DFT results

amorphous phase of In-Ga-Zn-O with 1:3:6 cation stoichiometry, O atom (bonded to 2 Ga and 1 Zn; 2.89 Å from the defect) at an O vacancy holding two H (charge 0; as two H on metals; the missing O was bonded to 2 Ga and 1 Zn; nearest metals Ga at 1.8 Å, Ga at 1.9 Å, Zn at 2.5 Å, Ga at 2.6 Å and Zn at 3.2 Å) by HSE06 on r2SCAN geometries (remark: such values missed their lab check; a learned potential made the glass) → C_Q(¹⁷O) 5.32 MHz
V_O in a-Sn-Zn-O (Sn:Zn = 2:1), mean over 3 sites with 3 Sn around the O site, Fermi level at the conduction band minimum, against ½O2 by HSE06 (remark: a learned potential made the glass; not checked against measurements) → E^f (q = +2) 2.78 eV
TaN [P-6m2, no. 187], vacancy-assisted lanthanum migration, on Ta's site, paired with a vacancy of Ta by RPBE on r2SCAN geometries (remark: not checked against measurements; a structure wasn't relaxed in its final electronic state; activation energies built on it missed their lab check) → migration barrier within the (001) plane 4.14 eV, upper bound on the migration barrier for three-dimensional diffusion 4.31 eV, highest saddle-point energy for solute jumps, relative to the most stable solute–vacancy pair 1.17 eV
a parallel bilayer of GaSe-type InS on ZrSe2 in AbC BccB stacking, sites lettered from the bottom, anions in capitals, strained to a common lattice by rev-vdW-DF2 with spin-orbit coupling (remark: not checked against measurements) → VBM at Γ relative to the vacuum level above -5.770 eV, layer 1 contribution to the VBM (layers counted from the bottom) 100 %, layer 2 contribution to the VBM (layers counted from the bottom) 0.00 %, M-point conduction-band minimum (CBM) measured from the upper-surface vacuum level -5.351 eV, fraction of the CBM probability density in layer 1 from the bottom 99 %, fraction of the CBM probability density in layer 2 from the bottom 1 %
aqueous cleavage of the Si-H bond of Si(OH)-H on an edge of a ten-atom cage cut from silicon and capped with H, as on a (100) face (a cluster model of silicon) by OH⁻ with N(CH3)4⁺, 3 further explicit waters, etchant at 1 mol/L, its parts already together, an alternative to the lowest path found, associative path by ωB97M-V/C-PCM//B3LYP-D4 (remark: this method missed its lab check) → maximum Gibbs energy rise from the reactants or any minimum to a later transition state at 25 °C 57.2 kJ mol⁻¹
regular Si-Si bond with an added H atom near the SiO2/Si0.75Ge0.25(001) interface, Si0.75Ge0.25 strained to Si, 1.6 Å into the Si0.75Ge0.25 from interface 1 by HSE06 (remark: one site in one model) → total spin magnetization in charge state +1 0.00 μB, d(H–Si), shortest bond of the H atom, q = +1 1.589 angstrom, IAO charge on the hydrogen atom (q = +1) -0.18 e
reaction Ir(EtCp)(cod)* → Ir(cod)* + (EtCp)* on Ir(211) precovered with 1.1 (EtCp) per nm², 1.82 nm² cell, cod: 1,5-cyclooctadiene by harmonic transition-state theory on r2SCAN+rVV10//rev-vdW-DF2 (remark: the same calculation in rev-vdW-DF2 missed its lab check on clean surfaces' barriers; the layer rearranges into a higher form than its reference, and a lower one may exist; an adsorbate's ring lies on the surface, and has nearly left its metal; the barrier may be far too high, as the path may not begin at the reactant's lowest pose; the search may have missed a lower arrangement of the layer; the path may rise further; only an estimate, as no saddle converged; may be too fast, as any rise to the separated fragments isn't counted) → log10 of the rate constant of the forward reaction in s⁻¹ at 200 °C -23.1, log10 of the rate constant of the forward reaction in s⁻¹ at 300 °C -16.3, log10 of the rate constant of the forward reaction in s⁻¹ at 400 °C -11.6
polar Pca2₁ phase of ZrO2 with 6.25 cat.% Sc and 3.12 cat.% W, stress-free, one quasi-random Zr29Sc2WO64 cell, single domain, axis 1 the long one and 3 along the polarization as counted from fluorite by LDA (remark: not checked against measurements) → piezoelectric stress coefficient e33 -1.82 C/m2, piezoelectric stress coefficient e31 -1.44 C/m2, piezoelectric stress coefficient e32 -1.75 C/m2, piezoelectric stress coefficient e15 -0.22 C/m2, piezoelectric stress coefficient e24 0.77 C/m2
Rh(CH2CHCH2)(CO)2* dissociation to Rh(CO)2* + CH2CHCH2* on Rh-precovered RhAl(110) (Al/Rh termination, 15.8 Rh adatoms nm⁻²), 1.01 nm² cell by RPBE//rev-vdW-DF2 (remark: the saddle is mainly another motion than the bond's breaking; it binds differently on the clean surface) → TS energy shift, covered minus clean surface, gas-referenced 0.35 eV
Ga-P bond breaking by HF(aq) in GaP modeled as a Ga(OH)2(H2O)-PH2 cluster, 3 further explicit waters, etchant at 1 mol/L, direct path with no adduct by LC-ωPBE-D3(BJ)/SMD//B3LYP-D4 (remark: this method missed its lab check; the change with temperature is unreliable; the metal has fewer neighbors than in many solids, so may react far more easily than its film; the metal may hold too few waters; ωB97M-V's barriers on metals are below measured ones) → base-10 logarithm of the per-bond Eyring rate in s⁻¹ at 80 °C and an etchant concentration of 1 mol L⁻¹ 3.9
C-type Y2O3, silicon-vacancy pair (Si(Y)–V(O)), charge -3, C1 symmetry by HSE06 at r2SCAN's lattice → Si-O bond distance at the defect site 1.769 angstrom
RuTi [Pm-3m], dissolved Nb, rich limits set by the pure elements or spontaneous vacancies, ignoring other compounds by PBEsol on r2SCAN geometries (remark: the same calculation in r2SCAN missed its lab check) → activation energy for Ti-vacancy-mediated diffusion at equilibrium under Ru-rich conditions, referenced to the most stable site 5.04 eV, activation energy for Ti-vacancy-mediated diffusion at equilibrium under Ti-rich conditions, referenced to the most stable site 7.52 eV